Simulation summary

CdCu2 in I4/mmm; PET-OMat-S (machine-learned potential); volume 15 Å³ per atom